Calculated properties

Formula	Symmetry	System	Method	Remark	Result
Hf2 K1 O6 Sc1	P4/mmm	-	HSE	-	theoretical minimum vertical band gap 3.528 eV
Hf2ZrCN2	C2	+2.4% biaxial strain in the (001) plane	GGA-PBE	-	theoretical band gap 0.0 eV
C4 Cs4 Cu1 Rh1	P-3m1	-	PET-OMat-S (machine-learned potential)	without LO-TO splitting	highest optical phonon frequency at Γ 1748 cm^-1
Co3 Pd2	I4/mmm	ferromagnetically ordered	SCAN	doubtful: it includes the strain energy of another functional's geometry	E<sub>form</sub> 0.0 eV per atom
S1 Se5 Sn3	-	two-dimensional structure, under an in-plane biaxial strain of +2%	GLLB-SC	-	hole effective mass (harmonic mean over directions) 0.435 m_0
Al4 Mg1 O8 Zn1	F-43m	-	DFT-LDA	-	theoretical band gap 4.4 eV
Ge1 N8 Si2 Sn3	Pm	-1.5% (001) biaxial strain	GGA-PBEsol	-	CBM effective mass 0.25 m_0
Na2Li2OS	R3m	-	PBE+D3	doubtful: it includes the strain energy of another functional's geometry	E<sub>form</sub> -1.3 eV per atom
Al3 As2 Ga1 P2	Pm	+1% (001) biaxial strain	PET-OMat-S (machine-learned potential)	-	V/N 22 Å3/atom
P1 Se3 Si1	P2<sub>1</sub>/c	-	PET-OMAD-S (machine-learned potential)	-	lowest zone-center optical phonon frequency (negative if imaginary) 45.72 cm^-1
Co1 Fe1 Ni2	P4mm	-	r²SCAN	-	N(E) within ~0.2 eV of E<sub>F</sub> 0.687 states/eV per atom; mean Fermi velocity ⟨v<sub>F</sub>⟩ 3.811 10⁵ m/s; DOS spin polarization near E<sub>F</sub> -63.61 %; largest single-site spin moment (m<sub>max</sub>) 2.900 Bohr magnetons
O6 Pb2 Ru1 Ta1	Pmm2	-	r2SCAN+rVV10	-	N(E) within ~0.2 eV of E<sub>F</sub> 0.212 states/eV per atom; DOS spin polarization near E<sub>F</sub> -95.43 %; largest single-site spin moment (m<sub>max</sub>) 0.767 Bohr magnetons